{"compound": "clean Ge(001)-2×1", "system": "neutral As atom on Ge's site, 1.28 nm² cell", "method": "RPBE//r2SCAN+rVV10", "remark": "r2SCAN+rVV10 missed its lab check", "segregation energy from the ninth atomic layer to the top atomic layer (negative if favourable) [eV]": -0.76, "segregation energy from the ninth atomic layer to the second atomic layer (negative if favourable) [eV]": -0.45, "segregation energy from the ninth atomic layer to the third atomic layer (between the dimer rows) (negative if favourable) [eV]": -0.16, "segregation energy from the ninth atomic layer to the third atomic layer (under a dimer row) (negative if favourable) [eV]": -0.42, "segregation energy from the ninth atomic layer to the fourth atomic layer (between the dimer rows) (negative if favourable) [eV]": -0.17, "segregation energy from the ninth atomic layer to the fourth atomic layer (under a dimer row) (negative if favourable) [eV]": -0.35}